Calculated properties

Q: What does r2SCAN+rVV10 give for W(CO)6 on Si-CH3-terminated α-cristobalite SiO2(101) (4.9 Si-CH3 per nm²) (coverage 0.61 per nm², intact)?
A: The deformation energy of the surface is 0.05 eV, the adsorbate distortion energy is 0.01 eV, the interaction energy of the deformed adsorbate and surface is -0.45 eV and the nonlocal dispersion contribution to the adsorption energy is -0.38 eV.

Task: estimate the r2SCAN+rVV10 result for WCl5 on the bare platinum (111) surface (coverage 0.94 per nm², intact) (remark: the program warned about an electronic state).
Answer: deformation energy of the surface 0.30 eV, adsorbate distortion energy 2.90 eV, interaction energy of the deformed adsorbate and surface -6.15 eV, nonlocal dispersion contribution to the adsorption energy -0.99 eV, change in vibrational zero-point energy (ZPE) due to adsorption 0.02 eV and harmonic wavenumber of the highest-frequency adsorbate mode 354 cm^-1